Crystal, System, Method, Remark, Desorption energy of the gaseous product [eV]
α-cristobalite SiO2(101) with 4.9 single silanols per nm², "reaction O-AlMe2* + H2O → O-AlMe(OH)* + CH4 (co-reactant's ligand exchange; following O-H* + AlMe3 → O-AlMe2* + CH4; the grafted Al is bonded to one O and one OH of the surface), 1.63 nm² cell", HSE06-D3(BJ)//r²SCAN+rVV10, not checked against measurements; includes a rearrangement after desorption, -0.28